Calculated properties

1. ordered BeSe$_{0.5}$S$_{0.5}$ (Cmmm): TM E$_{form}$ -0.88 eV per atom